zinc monoxide (Cmcm, No. 63) was studied in r²SCAN, where its magnetic moment per atom equals 0.00 μ_B/atom. Measurements on ZnO (P63mc) find a saturation moment per atom of 0.0045 μB (298 K, defect-induced, 480 nm sputtered oxygen-tuned film; thicker films diamagnetic, SQUID magnetometry). Within r2SCAN+rVV10, cinnabar-type mercury(II) selenide is found to have a calculated density of 8.89 g cm⁻³, an energy above the convex hull of competing phases of -157 meV per atom and an E_coh per atom of 1.98 eV atom⁻¹. Experiment gives HgSe (F-43m) a cohesive energy of 1.82 eV per atom (298 K). Experiment gives HgSe (zincblende, F-43m) a density of 8.24 g/cm³. AgCu2PO4 (P-1) was studied in r2SCAN+rVV10, where its atomic volume equals 11.7 Å3/atom. La3O4 (C2/m, No. 12) was studied in r²SCAN, where its calculated density equals 6.32 g cm⁻³ and its E_coh per atom equals 6.80 eV atom⁻¹. Within r2SCAN+U+rVV10, InCoTeO5 (P-1, No. 2) is found to have a calculated density of 6.51 g cm⁻³ and an energy above the convex hull of competing phases of 92 meV per atom. BaPtAs2O5 (Pnma) was studied in r²SCAN, where its ΔE_f equals -1.71 eV atom⁻¹. Within r²SCAN, OsBaO3 (P63/mmc, No. 194) is found to have an atomic volume of 13.7 Å3/atom. Within r²SCAN, Hf2Mn3Al (P63/mmc) (no spin) is found to have a ΔE_f of -0.13 eV atom⁻¹. K8Sr2Re3O24As3 (P3, No. 143) was studied in HSE, where its magnetic moment per atom equals 0.00 μ_B/atom. AgInZrTe4 (P4122) was studied in r2SCAN+rVV10, where its atomic volume equals 31.5 Å3/atom. Within r²SCAN, WAlSr3N5 (P-1, No. 2) is found to have a calculated density of 5.36 g cm⁻³, an energy above the convex hull of competing phases of 76 meV per atom and an E_coh per atom of 5.29 eV atom⁻¹. Within r²SCAN, AlTaCu2 (Cm, No. 8) (nonmagnetic calculation) is found to have a calculated density of 10.18 g cm⁻³, an E_coh per atom of 5.05 eV atom⁻¹ and a N(E_F) of 0.408 per eV per atom.